Computed values

The reaction O-H* + InCp → O-In* + CpH (InCp = (cyclopentadienyl)indium) at a full inhibitor layer of (dimethylamino)trimethylsilane (bound by SiMe3(NMe2) + H* → SiC3H9* + C2H7N; 2.7 per nm²) on OH-terminated amorphous Al2O3 (7.2 OH nm⁻²) (supercell area 1.11 nm², p_gas = 10 Pa) was studied in transition-state theory on optB88-vdW//r2SCAN+rVV10 (remark: not checked against measurements; one patch of a glass that a learned potential made; the slab has a lower form; with estimated vibrations), where its Arrhenius activation energy referenced to the adsorbed state at 250 °C equals 0.79 eV, its log10 of the surface reaction rate constant relative to the adsorbed state, k in s⁻¹, T = 250 °C equals 4.8, its log10(k_rev/s⁻¹) at 250 °C equals 3.1, its 250 °C desorption rate constant of the gaseous product, as log10(k/s⁻¹) equals 12.1 and its log10 of the reactive sticking coefficient at 250 °C equals -5.3.
Within transition-state theory on optB88-vdW//r2SCAN+rVV10, the reaction [C4H9O3P]H* + Ru(EtCp)2 → [C4H9O3P]Ru(EtCp)* + EtCpH (Ru(EtCp)2 = bis(ethylcyclopentadienyl)ruthenium) at a full inhibitor layer of butylphosphonic acid (bound by BuPO3H2 + OH* → PC4H10O3* + H2O; 3.8 per nm²), less one molecule per cell, on amorphous-like RuO2 layer on Ru(0001) with 3.8 surface OH per nm² (modelling Ru's native oxide) (supercell area 1.57 nm², p_gas = 10 Pa) (remark: not checked against measurements; from a constrained structure, not a true saddle; its electronic state is in doubt; one patch of a glass that a learned potential made; the reference layer relaxed to a lower form; with estimated vibrations) is found to have an Arrhenius activation energy referenced to the adsorbed state at 250 °C of 2.12 eV, a log10 of the surface reaction rate constant relative to the adsorbed state, k in s⁻¹, T = 250 °C of -6.9, a log10(k_rev/s⁻¹) at 250 °C of 3.7 and a log10 of the reactive sticking coefficient at 250 °C of -14.2.
The reaction Ru(tmm)(CO)3 → Ru(tmm)(CO)2* + CO* (Ru(tmm)(CO)3 = tricarbonyl(trimethylenemethane)ruthenium) at a full inhibitor layer of benzenethiol (bound by PhSH → C6H5S* + ½ H2; 1.9 per nm²), less one molecule per cell, on Ru(0001) (clean surface) (supercell area 1.57 nm², p_gas = 10 Pa) was studied in transition-state theory on r2SCAN+rVV10 (remark: not checked against measurements; an unconfirmed saddle; the inhibitors move aside, over an unknown barrier; with estimated vibrations), where its Arrhenius activation energy referenced to the adsorbed state at 250 °C equals 0.10 eV, its log₁₀ of the Arrhenius prefactor for the surface reaction starting from the adsorbed state, in s⁻¹, at 250 °C equals 13.1, its log10 of the surface reaction rate constant relative to the adsorbed state, k in s⁻¹, T = 250 °C equals 12.1, its log10(k_rev/s⁻¹) at 250 °C equals 11.0 and its lg(rf / s⁻¹) per site, reverse reaction excluded, T = 250 °C equals 4.2.
Within transition-state theory on rev-vdW-DF2//r2SCAN+rVV10, the reaction O-H* + Al(iBu)3 → O-Al(iBu)2* + isobutane (Al(iBu)3 = triisobutylaluminium) at a full inhibitor layer of (dimethylamino)trimethylsilane (bound by SiMe3(NMe2) + H* → SiC3H9* + C2H7N; 2.8 per nm²), less one molecule per cell, on OH-terminated amorphous SiO2 (4.1 OH nm⁻²) (supercell area 1.45 nm², p_gas = 10 Pa) (remark: not checked against measurements; one patch of a glass that a learned potential made; the slab has a lower form; with estimated vibrations) is found to have an Arrhenius activation energy referenced to the adsorbed state at 250 °C of 0.68 eV, a log10 of the surface reaction rate constant relative to the adsorbed state, k in s⁻¹, T = 250 °C of 6.5, a log10(k_rev/s⁻¹) at 250 °C of -9.7 and a log10 of the reactive sticking coefficient at 250 °C of -6.2.
Within transition-state theory on optB88-vdW//r2SCAN+rVV10, the reaction HfCl4 → HfCl3* + Cl* at a full inhibitor layer of ethanol (bound by EtOH → C2H5O* + ½ H2; 6.7 per nm²), less one molecule per cell, on bare TiN(100) (1.78 nm² cell, gas at 10 Pa) (remark: not checked against measurements; from a constrained structure, not a true saddle; the rate leaves out the wait in a deeper state, so may be far too fast; the top may be a constrained point on the way into the layer; with estimated vibrations) is found to have an Arrhenius activation energy referenced to the adsorbed state at 250 °C of 0.27 eV, a log10(k_rev/s⁻¹) at 250 °C of -8.0 and a log10 of the reactive sticking coefficient at 250 °C of -1.6.
Within transition-state theory on rev-vdW-DF2//r2SCAN+rVV10, the reaction O-[C6H12BO2]* + Hf(NMe2)4 → O-Hf(NMe2)3* + [C6H12BO2]NMe2 (Hf(NMe2)4 = tetrakis(dimethylamido)hafnium) at a full inhibitor layer of pinacolborane (bound by HBpin + H* → BC6H12O2* + H2; 3.3 per nm²), less one molecule per cell, on OH-terminated amorphous HfO2 (6.7 OH nm⁻²) (supercell area 1.19 nm², p_gas = 10 Pa) (remark: not checked against measurements; from a constrained structure, not a true saddle; one patch of a glass that a learned potential made; the true top may be higher; with estimated vibrations) is found to have an Arrhenius activation energy referenced to the adsorbed state at 250 °C of 1.79 eV, a log10 of the surface reaction rate constant relative to the adsorbed state, k in s⁻¹, T = 250 °C of -9.8, a log10(k_rev/s⁻¹) at 250 °C of 9.8 and a log10 of the reactive sticking coefficient at 250 °C of -22.0.
The reaction N-H* + Ru(tmm)(CO)3 → N-Ru(CO)3(tmm·H)* (Ru(tmm)(CO)3 = tricarbonyl(trimethylenemethane)ruthenium) at a full inhibitor layer of pinacolborane (bound by HBpin + H* → BC6H12O2* + H2; 1.7 per nm²) on amorphous Si3N4 with 4.3 NH2 and 4.3 NH per 100 Å² of surface (supercell area 1.16 nm², p_gas = 10 Pa) was studied in transition-state theory on HSE06-D3(BJ)//r2SCAN+rVV10 (remark: not checked against measurements; its edge-sharing tetrahedra may be unusually reactive; one patch of a glass that a learned potential made; the slab has a lower form; with estimated vibrations), where its Arrhenius activation energy referenced to the adsorbed state at 250 °C equals 1.40 eV, its log10 of the surface reaction rate constant relative to the adsorbed state, k in s⁻¹, T = 250 °C equals -0.3, its log10(k_rev/s⁻¹) at 250 °C equals 7.5 and its lg(rf / s⁻¹) per site, reverse reaction excluded, T = 250 °C equals -9.3.
The reaction [C4H9S]* + HfCp2Cl2 → Cl* + [C4H9S]Hf(C5H5)2Cl (HfCp2Cl2 = dichlorobis(cyclopentadienyl)hafnium) at a full inhibitor layer of butanethiol (bound by BuSH → C4H9S* + ½ H2; 6.1 per nm²) on bare W(110) (1.48 nm² cell, gas at 10 Pa) was studied in transition-state theory on r2SCAN+rVV10 (remark: not checked against measurements; an inhibitor lifts off the surface, over an unknown barrier; from a constrained structure, not a true saddle; with estimated vibrations), where its Arrhenius activation energy referenced to the adsorbed state at 250 °C equals 5.95 eV, its log₁₀ of the Arrhenius prefactor for the surface reaction starting from the adsorbed state, in s⁻¹, at 250 °C equals 12.0, its log10 of the surface reaction rate constant relative to the adsorbed state, k in s⁻¹, T = 250 °C equals -45.3 and its log10 of the reactive sticking coefficient at 250 °C equals -60.4.
The reaction O-H* + MoCl5 → O-MoCl4* + HCl at a full inhibitor layer of ethanol (bound by EtOH + OH* → C2H5O* + H2O; 3.4 per nm²) on amorphous WO3 with an OH density of 4.1 nm⁻², as a model of native W oxide (supercell area 1.46 nm², p_gas = 10 Pa) was studied in transition-state theory on optB88-vdW//r2SCAN+rVV10 (remark: not checked against measurements; a surface atom is drawn up, over an unknown barrier; from a constrained structure, not a true saddle; one patch of a glass that a learned potential made; the products lie above the transition state; with estimated vibrations), where its Arrhenius activation energy referenced to the adsorbed state at 400 °C equals 0.44 eV, its log10 of the surface reaction rate constant relative to the adsorbed state, k in s⁻¹, T = 400 °C equals 9.9 and its log10 of the reactive sticking coefficient at 400 °C equals -0.4.
Within transition-state theory on optB88-vdW//r2SCAN+rVV10, the reaction MoO2Cl2 → MoO2Cl2* (between the inhibitors) at a full inhibitor layer of butanal (bound by butanal → C4H7O* + ½ H2; 6.1 per nm²), less one molecule per cell, on bare Co(0001) (1.47 nm² cell, gas at 10 Pa) (remark: not checked against measurements; from a constrained structure, not a true saddle; the inhibitors move aside, over an unknown barrier; the reference layer relaxed to a lower form; the top may be a constrained point on the way into the layer; with estimated vibrations) is found to have an Arrhenius activation energy referenced to the adsorbed state at 400 °C of 0.71 eV, a log10 of the surface reaction rate constant relative to the adsorbed state, k in s⁻¹, T = 400 °C of 6.8, a log10(k_rev/s⁻¹) at 400 °C of 0.8 and a lg(rf / s⁻¹) per site, reverse reaction excluded, T = 400 °C of -2.7.
The reaction Ru(dmpd)2 → C14H21Ru* + H* (by C-H scission; Ru(dmpd)2 = bis(2,4-dimethylpentadienyl)ruthenium) on bare Pt(111) (1.07 nm² cell, gas at 10 Pa) was studied in transition-state theory on r2SCAN+rVV10 (remark: this method missed its lab check on sticking probabilities; a higher saddle may lie on the way; its electronic state is in doubt; the adsorbed molecule has a nearly broken bond), where its Arrhenius activation energy referenced to the adsorbed state at 250 °C equals 1.12 eV, its log₁₀ of the Arrhenius prefactor for the surface reaction starting from the adsorbed state, in s⁻¹, at 250 °C equals 13.8 and its log10 of the surface reaction rate constant relative to the adsorbed state, k in s⁻¹, T = 250 °C equals 3.0.
Within transition-state theory on rev-vdW-DF2//r2SCAN+rVV10, the reaction N-H* + Hf(NMe2)4 → N-Hf(NMe2)3* + HNMe2 (Hf(NMe2)4 = tetrakis(dimethylamido)hafnium) at a full inhibitor layer of butanethiol (bound by BuSH + NH2* → C4H9S* + NH3; 3.4 per nm²), less one molecule per cell, on Si(100)-(2×1):NH2,H (one pair per dimer, NH2 confined to one side of the dimer row) (supercell area 1.18 nm², p_gas = 10 Pa) (remark: not checked against measurements; an unconfirmed saddle; with estimated vibrations) is found to have an Arrhenius activation energy referenced to the adsorbed state at 250 °C of 0.89 eV, a log10 of the surface reaction rate constant relative to the adsorbed state, k in s⁻¹, T = 250 °C of 0.0, a log10(k_rev/s⁻¹) at 250 °C of 9.7 and a log10 of the reactive sticking coefficient at 250 °C of -12.9.